Computed values

* Si2H6* dissociation to SiH3SiH2* and H* on the Co/Si-terminated CoSi(100) surface with 13.7 preadsorbed Si atoms per nm², simulation cell of 1.17 nm² in the surface plane: rev-vdW-DF2 Si-H distance in the transition state (breaking bond) 1.72 Å, magnitude of the transition state's imaginary frequency (rigid slab) 390 cm-1, net Bader charge on the adsorbate in the transition state -0.26 e, zero-point correction to the forward barrier -0.08 eV
* elementary step Si3H8(ads) + Br(ads) → SiH3SiH2SiH2(ads) + HBr(ads) on tetragonal MoSi2(110) (Mo/Si termination): rev-vdW-DF2 Si-H distance in the transition state (breaking bond) 2.37 Å, H-Br distance in the transition state (forming bond) 1.49 Å, magnitude of the transition state's imaginary frequency (rigid slab) 155 cm-1, net Bader charge on the adsorbate in the transition state -0.72 e, zero-point correction to the forward barrier -0.08 eV
* cleavage of Si3H8* into SiH3SiH2SiH2* + H* on a CoSi2(111) slab terminated by Si and pre-covered by 3.4 acac per nm², 1.49 nm² cell, acac: acetylacetonate: rev-vdW-DF2 (remark: the layer has a lower arrangement that the search missed) Si-H distance in the transition state (breaking bond) 1.82 Å, magnitude of the transition state's imaginary frequency (rigid slab) 904 cm-1, net Bader charge on the adsorbate in the transition state -0.37 e, zero-point correction to the forward barrier -0.09 eV
* the reaction SiH4* + Cl* → SiH3* + HCl* on Si-terminated tetragonal WSi2(112) precovered with 8.0 Cl per nm², 1.24 nm² cell: rev-vdW-DF2 (remark: the layer has a lower arrangement that the search missed; the barrier may be too high, as the path starts above the reactants' lowest state; the surface itself rearranges; the layer rearranges into a higher form than its reference, and a lower one may exist; may include a further rebuilding of the surface) Si-H distance in the transition state (breaking bond) 1.83 Å, H-Cl distance in the transition state (forming bond) 1.65 Å, magnitude of the transition state's imaginary frequency (rigid slab) 822 cm-1, net Bader charge on the adsorbate in the transition state -0.21 e, zero-point correction to the forward barrier -0.08 eV